Computed values

* marcasite-type ruthenium ditelluride (Pnnm): r2SCAN meta-GGA cv at 298 K 0.199 J/(g K)
* LaTeF (P63/mmc): r2SCAN meta-GGA cv at 298 K 0.249 J/(g K)
* BeCdSi2P4 (I-4): r2SCAN meta-GGA cv at 298 K 0.535 J/(g K)
* SrTb2S4 (Pnma): r2SCAN meta-GGA cv at 298 K 0.305 J/(g K)
* SrHfTeO6 (P-31c): r2SCAN meta-GGA cv at 298 K 0.345 J/(g K)
* Ba3Zr2VO9 (C2/m): r²SCAN+U cv at 298 K 0.391 J/(g K)
* Sr2FeCrAsO3 (P4/nmm): r2SCAN meta-GGA cv at 298 K 0.420 J/(g K)
* Ba4In6O13 (Iba2): r2SCAN meta-GGA cv at 298 K 0.336 J/(g K)
* BaTiTeO6 (P-31c): r2SCAN meta-GGA cv at 298 K 0.409 J/(g K)
* BiAuO3 (Pnma): r²SCAN+rVV10 cv at 298 K 0.222 J/(g K)
* Er2Si2O7 (P21/c): r2SCAN meta-GGA cv at 298 K 0.373 J/(g K)
* LiTaTeO6 (R3): r2SCAN meta-GGA cv at 298 K 0.397 J/(g K)